DFT results

Mo(C) in 3C-silicon carbide was studied in HSE06 hybrid DFT, where its 0–0 transition energy for hole capture starting from charge state +1 equals 1.18 eV, its relaxation energy for hole capture in charge state +1 equals 0.37 eV, its mean phonon energy ħω for hole capture at q = +1 equals 66 meV, its lower bound on the Huang–Rhys factor S for hole capture in charge state +1 equals 5.7, its classical activation barrier to radiationless hole capture at a centre of charge +1 equals 0.43 eV and its luminescence band maximum for radiative capture of a hole by the defect with charge +1 equals 0.80 eV.

Mnᵢ in gallium arsenide was studied in HSE06 hybrid DFT (remark: a lower state may be missing; this method missed its lab check on levels), where its 0–0 transition energy for hole capture starting from charge state +1 equals 1.15 eV.

C(Te) in tellurobismuthite (bismuth telluride) (at the 6c lattice site, which has 3 bismuth and 2 tellurium atoms as neighbours (mean distance 3.36 Å)) was studied in DD-RSH-CAM (remark: may be too deep; this method missed its lab check on levels), where its zero-phonon transition energy for electron capture by the q = -1 defect equals 0.41 eV, its Franck-Condon shift dFC for capture of an electron by a center of charge -1 equals 0.34 eV, its mean phonon energy ħω for electron capture at q = -1 equals 13 meV, its lower bound on the Huang–Rhys factor S for electron capture in charge state -1 equals 26.3 and its classical activation energy for non-radiative electron capture by a centre of charge -1 equals 0.00 eV.

Sb on Ti's site in cubic SrTiO3 [Pm-3m] was studied in DD-RSH-CAM (remark: this method missed its lab check on levels), where its 0–0 transition energy for hole capture starting from charge state 0 equals 4.01 eV, its relaxation energy for hole capture in charge state 0 equals 0.99 eV, its mean phonon energy ħω for hole capture at q = 0 equals 96 meV, its lower bound on the Huang–Rhys factor S for hole capture in charge state 0 equals 10.2, its classical activation barrier to radiationless hole capture at a centre of charge 0 equals 2.31 eV and its luminescence band maximum for radiative capture of a hole by the defect with charge 0 equals 3.02 eV.

Tiᵢ in aluminum nitride was studied in DD-RSH-CAM (remark: a lower state may be missing; this method missed its lab check on levels), where its zero-phonon transition energy for electron capture by the q = +3 defect equals 3.63 eV, its Franck-Condon shift dFC for capture of an electron by a center of charge +3 equals 0.91 eV, its mean phonon energy ħω for electron capture at q = +3 equals 93 meV, its lower bound on the Huang–Rhys factor S for electron capture in charge state +3 equals 9.8, its classical activation energy for non-radiative electron capture by a centre of charge +3 equals 2.06 eV and its peak emission energy Eem for electron capture at charge +3 (if radiative) equals 2.73 eV.

Within r2SCAN with HSE06 band edges, Ir(Zn) in zinc oxide is found to have a 0–0 transition energy for hole capture starting from charge state +1 of 1.75 eV, a relaxation energy for hole capture in charge state +1 of 1.31 eV, a mean phonon energy ħω for hole capture at q = +1 of 38 meV, a lower bound on the Huang–Rhys factor S for hole capture in charge state +1 of 34.6 and a classical activation barrier to radiationless hole capture at a centre of charge +1 of 0.04 eV.

Within DD-RSH-CAM, B on O's site in Dy2O3 [Ia-3] (remark: an unsure finite-size correction) is found to have a zero-phonon transition energy for electron capture by the q = +5 defect of 3.48 eV, a Franck-Condon shift dFC for capture of an electron by a center of charge +5 of 1.02 eV, a mean phonon energy ħω for electron capture at q = +5 of 47 meV, a lower bound on the Huang–Rhys factor S for electron capture in charge state +5 of 21.7, a classical activation energy for non-radiative electron capture by a centre of charge +5 of 1.49 eV and a peak emission energy Eem for electron capture at charge +5 (if radiative) of 2.47 eV.

Within r2SCAN+rVV10 with HSE06 band edges, Bᵢ in trigonal tellurium [P3₁21] (remark: an unsure finite-size correction; a lower state may be missing; a charge may not be stable; this method missed its lab check on levels) is found to have a 0–0 transition energy for hole capture starting from charge state 0 of 0.34 eV, a relaxation energy for hole capture in charge state 0 of 0.09 eV and a spectral width of the emission at room temperature (h⁺ capture, initial q = 0) of 0.16 eV.

Nb(Si) in alpha-quartz silica [P3₂21] was studied in r2SCAN with HSE06 band edges (remark: this method missed its lab check on levels), where its 0–0 transition energy for hole capture starting from charge state 0 equals 4.85 eV, its relaxation energy for hole capture in charge state 0 equals 1.58 eV, its mean phonon energy ħω for hole capture at q = 0 equals 86 meV, its lower bound on the Huang–Rhys factor S for hole capture in charge state 0 equals 18.4, its classical activation barrier to radiationless hole capture at a centre of charge 0 equals 1.70 eV and its spectral width of the emission at room temperature (h⁺ capture, initial q = 0) equals 0.90 eV.

Si(As) in monoclinic arsenic telluride (4i site, CN = 6 (Te), mean d = 2.87 Å) was studied in HSE06 hybrid DFT (remark: a charge may not be stable; this method missed its lab check on levels), where its 0–0 transition energy for hole capture starting from charge state -1 equals 0.48 eV, its relaxation energy for hole capture in charge state -1 equals 0.12 eV, its mean phonon energy ħω for hole capture at q = -1 equals 16 meV, its lower bound on the Huang–Rhys factor S for hole capture in charge state -1 equals 7.2, its classical activation barrier to radiationless hole capture at a centre of charge -1 equals 0.28 eV and its luminescence band maximum for radiative capture of a hole by the defect with charge -1 equals 0.36 eV.

Within DD-RSH-CAM, Re(W) in 2H-tungsten diselenide is found to have a 0–0 transition energy for hole capture starting from charge state 0 of 1.02 eV, a relaxation energy for hole capture in charge state 0 of 0.26 eV, a mean phonon energy ħω for hole capture at q = 0 of 17 meV, a lower bound on the Huang–Rhys factor S for hole capture in charge state 0 of 15.3, a classical activation barrier to radiationless hole capture at a centre of charge 0 of 0.56 eV and a luminescence band maximum for radiative capture of a hole by the defect with charge 0 of 0.76 eV.

Within HSE06 hybrid DFT, Cr on Si's site in Si2ON2 [Cmc21] (remark: this method missed its lab check on levels) is found to have a 0–0 transition energy for hole capture starting from charge state -1 of 3.31 eV, a relaxation energy for hole capture in charge state -1 of 1.17 eV, a mean phonon energy ħω for hole capture at q = -1 of 91 meV, a lower bound on the Huang–Rhys factor S for hole capture in charge state -1 of 12.9, a classical activation barrier to radiationless hole capture at a centre of charge -1 of 0.97 eV and a luminescence band maximum for radiative capture of a hole by the defect with charge -1 of 2.13 eV.

Ir(Si) in β-silicon nitride was studied in DD-RSH-CAM, where its zero-phonon transition energy for electron capture by the q = 0 defect equals 3.66 eV, its Franck-Condon shift dFC for capture of an electron by a center of charge 0 equals 0.79 eV, its mean phonon energy ħω for electron capture at q = 0 equals 107 meV, its lower bound on the Huang–Rhys factor S for electron capture in charge state 0 equals 7.3, its classical activation energy for non-radiative electron capture by a centre of charge 0 equals 2.63 eV and its peak emission energy Eem for electron capture at charge 0 (if radiative) equals 2.88 eV.

Within DD-RSH-CAM, Niᵢ in wurtzite cadmium sulfide [P6₃mc] (remark: a lower state may be missing; this method missed its lab check on levels) is found to have a 0–0 transition energy for hole capture starting from charge state +1 of 2.00 eV, a relaxation energy for hole capture in charge state +1 of 0.88 eV, a mean phonon energy ħω for hole capture at q = +1 of 18 meV, a lower bound on the Huang–Rhys factor S for hole capture in charge state +1 of 47.7, a classical activation barrier to radiationless hole capture at a centre of charge +1 of 0.36 eV and a luminescence band maximum for radiative capture of a hole by the defect with charge +1 of 1.12 eV.

Na(Zn) in indium gallium zinc oxide [R3m] was studied in HSE06 hybrid DFT (remark: a lower state may be missing; not checked against measurements), where its zero-phonon transition energy for electron capture by the q = 0 defect equals 2.40 eV, its Franck-Condon shift dFC for capture of an electron by a center of charge 0 equals 1.14 eV, its mean phonon energy ħω for electron capture at q = 0 equals 47 meV, its lower bound on the Huang–Rhys factor S for electron capture in charge state 0 equals 24.3, its classical activation energy for non-radiative electron capture by a centre of charge 0 equals 0.34 eV and its peak emission energy Eem for electron capture at charge 0 (if radiative) equals 1.26 eV.

Ti(Ge) in cristobalite-like germanium diselenide [I4̄2d] was studied in DD-RSH-CAM (remark: this method missed its lab check on levels), where its 0–0 transition energy for hole capture starting from charge state -1 equals 1.48 eV, its relaxation energy for hole capture in charge state -1 equals 0.32 eV, its mean phonon energy ħω for hole capture at q = -1 equals 29 meV, its lower bound on the Huang–Rhys factor S for hole capture in charge state -1 equals 10.9, its classical activation barrier to radiationless hole capture at a centre of charge -1 equals 1.05 eV and its luminescence band maximum for radiative capture of a hole by the defect with charge -1 equals 1.16 eV.

Cᵢ in hexagonal boron nitride was studied in DD-RSH-CAM (remark: a lower state may be missing; this method missed its lab check on levels), where its zero-phonon transition energy for electron capture by the q = 0 defect equals 3.83 eV, its Franck-Condon shift dFC for capture of an electron by a center of charge 0 equals 0.58 eV, its mean phonon energy ħω for electron capture at q = 0 equals 139 meV, its lower bound on the Huang–Rhys factor S for electron capture in charge state 0 equals 4.2, its classical activation energy for non-radiative electron capture by a centre of charge 0 equals 4.57 eV and its peak emission energy Eem for electron capture at charge 0 (if radiative) equals 3.25 eV.

Ti(Hf) in HZO [P2₁] (alloy with ordered site occupancies) was studied in HSE06 hybrid DFT (remark: this method missed its lab check on levels), where its 0–0 transition energy for hole capture starting from charge state -1 equals 3.72 eV, its relaxation energy for hole capture in charge state -1 equals 1.03 eV, its mean phonon energy ħω for hole capture at q = -1 equals 70 meV, its lower bound on the Huang–Rhys factor S for hole capture in charge state -1 equals 14.8, its classical activation barrier to radiationless hole capture at a centre of charge -1 equals 1.74 eV and its luminescence band maximum for radiative capture of a hole by the defect with charge -1 equals 2.68 eV.

Within HSE06 hybrid DFT, Bi(Ga) in Al₇GaN₈ [Cm] (alloy with ordered site occupancies) is found to have a 0–0 transition energy for hole capture starting from charge state 0 of 2.62 eV, a relaxation energy for hole capture in charge state 0 of 0.73 eV, a mean phonon energy ħω for hole capture at q = 0 of 68 meV, a lower bound on the Huang–Rhys factor S for hole capture in charge state 0 of 10.9, a classical activation barrier to radiationless hole capture at a centre of charge 0 of 1.22 eV and a luminescence band maximum for radiative capture of a hole by the defect with charge 0 of 1.89 eV.

Within HSE06 hybrid DFT, Tiᵢ in monoclinic zirconia [P2₁/c] (remark: a lower state may be missing; this method missed its lab check on levels) is found to have a zero-phonon transition energy for electron capture by the q = +4 defect of 2.73 eV, a Franck-Condon shift dFC for capture of an electron by a center of charge +4 of 1.18 eV, a mean phonon energy ħω for electron capture at q = +4 of 72 meV, a lower bound on the Huang–Rhys factor S for electron capture in charge state +4 of 16.4, a classical activation energy for non-radiative electron capture by a centre of charge +4 of 0.51 eV and a peak emission energy Eem for electron capture at charge +4 (if radiative) of 1.55 eV.

Within HSE06 hybrid DFT, Ag(Ta) in B-tantalum pentoxide [C2/c] is found to have a zero-phonon transition energy for electron capture by the q = -2 defect of 2.83 eV, a Franck-Condon shift dFC for capture of an electron by a center of charge -2 of 0.98 eV, a mean phonon energy ħω for electron capture at q = -2 of 77 meV, a lower bound on the Huang–Rhys factor S for electron capture in charge state -2 of 12.7, a classical activation energy for non-radiative electron capture by a centre of charge -2 of 0.87 eV and a peak emission energy Eem for electron capture at charge -2 (if radiative) of 1.85 eV.

A vanadium substitutional on Al in aluminum arsenide was studied in DD-RSH-CAM (remark: this method missed its lab check on levels), where its 0–0 transition energy for hole capture starting from charge state -1 equals 1.55 eV, its relaxation energy for hole capture in charge state -1 equals 0.24 eV, its mean phonon energy ħω for hole capture at q = -1 equals 34 meV, its lower bound on the Huang–Rhys factor S for hole capture in charge state -1 equals 7.2, its classical activation barrier to radiationless hole capture at a centre of charge -1 equals 1.77 eV and its luminescence band maximum for radiative capture of a hole by the defect with charge -1 equals 1.31 eV.

Within DD-RSH-CAM, Mo on Ga's site in CuAu-ordered GaAlAs2 [P-4m2] (an ordered alloy) is found to have a zero-phonon transition energy for electron capture by the q = +1 defect of 1.04 eV, a Franck-Condon shift dFC for capture of an electron by a center of charge +1 of 0.21 eV, a mean phonon energy ħω for electron capture at q = +1 of 26 meV, a lower bound on the Huang–Rhys factor S for electron capture in charge state +1 of 8.0, a classical activation energy for non-radiative electron capture by a centre of charge +1 of 0.81 eV and a peak emission energy Eem for electron capture at charge +1 (if radiative) of 0.82 eV.

Within r2SCAN with HSE06 band edges, La(Ta) in LiNbO3-type lithium tantalate is found to have a zero-phonon transition energy for electron capture by the q = +2 defect of 3.78 eV, a Franck-Condon shift dFC for capture of an electron by a center of charge +2 of 3.34 eV, a mean phonon energy ħω for electron capture at q = +2 of 42 meV, a lower bound on the Huang–Rhys factor S for electron capture in charge state +2 of 80.4 and a classical activation energy for non-radiative electron capture by a centre of charge +2 of 0.01 eV.

Ag on Si's site in diamond cubic Si [Fd-3m] was studied in DD-RSH-CAM, where its zero-phonon transition energy for electron capture by the q = +1 defect equals 0.70 eV.

Within r2SCAN with HSE06 band edges + a polaron self-interaction correction, Mg on Hf's site in HfSiO4 [I41/amd] (remark: a charge may not be stable) is found to have a zero-phonon transition energy for electron capture by the q = -1 defect of 5.69 eV, a Franck-Condon shift dFC for capture of an electron by a center of charge -1 of 1.24 eV, a mean phonon energy ħω for electron capture at q = -1 of 79 meV, a lower bound on the Huang–Rhys factor S for electron capture in charge state -1 of 15.7, a classical activation energy for non-radiative electron capture by a centre of charge -1 of 4.01 eV and a luminescence band width at room temperature for capture of an electron by the defect with charge -1 of 0.77 eV.

Mo on Cu's site in Cu2O [Pn-3m] was studied in r2SCAN with HSE06 band edges, where its 0–0 transition energy for hole capture starting from charge state 0 equals 1.03 eV, its relaxation energy for hole capture in charge state 0 equals 0.27 eV, its mean phonon energy ħω for hole capture at q = 0 equals 17 meV, its lower bound on the Huang–Rhys factor S for hole capture in charge state 0 equals 15.9, its classical activation barrier to radiationless hole capture at a centre of charge 0 equals 0.54 eV and its spectral width of the emission at room temperature (h⁺ capture, initial q = 0) equals 0.28 eV.

Fe(Ga) in beta-gallium oxide [C2/m] (4i site, CN = 6 (O), mean d = 2.00 Å) was studied in HSE06 hybrid DFT (remark: this method missed its lab check on levels), where its 0–0 transition energy for hole capture starting from charge state -1 equals 3.76 eV, its relaxation energy for hole capture in charge state -1 equals 0.97 eV, its mean phonon energy ħω for hole capture at q = -1 equals 71 meV, its lower bound on the Huang–Rhys factor S for hole capture in charge state -1 equals 13.5, its classical activation barrier to radiationless hole capture at a centre of charge -1 equals 2.03 eV and its luminescence band maximum for radiative capture of a hole by the defect with charge -1 equals 2.80 eV.

Ni(Li) in ferroelectric lithium niobate was studied in HSE06 hybrid DFT (remark: a charge may not be stable; this method missed its lab check on levels), where its zero-phonon transition energy for electron capture by the q = +2 defect equals 3.91 eV, its Franck-Condon shift dFC for capture of an electron by a center of charge +2 equals 1.38 eV, its mean phonon energy ħω for electron capture at q = +2 equals 73 meV, its lower bound on the Huang–Rhys factor S for electron capture in charge state +2 equals 18.9, its classical activation energy for non-radiative electron capture by a centre of charge +2 equals 1.15 eV and its peak emission energy Eem for electron capture at charge +2 (if radiative) equals 2.52 eV.

Mo(Ga) in gallium antimonide was studied in r2SCAN+rVV10 with HSE06 band edges (remark: an unsure finite-size correction), where its zero-phonon transition energy for electron capture by the q = +1 defect equals 0.50 eV, its Franck-Condon shift dFC for capture of an electron by a center of charge +1 equals 0.17 eV, its mean phonon energy ħω for electron capture at q = +1 equals 16 meV, its lower bound on the Huang–Rhys factor S for electron capture in charge state +1 equals 11.1, its classical activation energy for non-radiative electron capture by a centre of charge +1 equals 0.15 eV and its luminescence band width at room temperature for capture of an electron by the defect with charge +1 equals 0.23 eV.

Within HSE06 hybrid DFT, Cd on C's site in C [Fd-3m] is found to have a zero-phonon transition energy for electron capture by the q = 0 defect of 2.79 eV, a Franck-Condon shift dFC for capture of an electron by a center of charge 0 of 0.10 eV, a mean phonon energy ħω for electron capture at q = 0 of 117 meV, a lower bound on the Huang–Rhys factor S for electron capture in charge state 0 of 0.8, a classical activation energy for non-radiative electron capture by a centre of charge 0 of 19.12 eV and a peak emission energy Eem for electron capture at charge 0 (if radiative) of 2.70 eV.

Within HSE06 hybrid DFT, P(Se) in wurtzite cadmium selenide [P6₃mc] (remark: a lower state may be missing; a charge may not be stable; not checked against measurements) is found to have a zero-phonon transition energy for electron capture by the q = 0 defect of 1.12 eV, a Franck-Condon shift dFC for capture of an electron by a center of charge 0 of 0.31 eV, a mean phonon energy ħω for electron capture at q = 0 of 22 meV, a lower bound on the Huang–Rhys factor S for electron capture in charge state 0 of 14.4, a classical activation energy for non-radiative electron capture by a centre of charge 0 of 0.52 eV and a peak emission energy Eem for electron capture at charge 0 (if radiative) of 0.81 eV.